{"compound": "Mg8SiSn3", "space_group": "Pm-3m", "system": "(111) surface, 3.8 Å film", "method": "r2SCAN", "ionisation energy [eV]": 3.7}
{"compound": "TlNiGaF6", "space_group": "P312", "system": "(11-20) surface, 5.2 Å film", "method": "HISS", "ionisation energy [eV]": 8.2}